Computed values

crystal & symmetry & system & method & result \\
\hline
V$_2$PdS$_2$Se$_4$ & C2/m, monoclinic & 2D sheet, 1-layer slab & r²SCAN+rVV10 & formation energy -0.62 eV per atom \\
InYZnGeN$_4$ & C2, monoclinic & - & PET-MAD-S 1.6 (machine-learned potential) & energy of mixing from ZnY2GeN4 and ZnIn2GeN4 in the I-42m structure 3.347 meV/atom \\
hexagonal gallium(III) sulfide & P6$_1$, hexagonal & sulfur-site antimony (site 1 of 3), substitution level 1/18 & PET-OMat-S+D3(BJ) (machine-learned potential) & substitution energy 2.34 eV \\
MoSi2-type PdTi$_2$ & - & titanium-site vanadium, substitution level 1/18 & r2SCAN & lattice constant a 3.094 Å; lattice constant c 9.917 Å; mean distance from the doped site to its 14 nearest neighbours 2.909 Å; change in volume per atom -0.675 % \\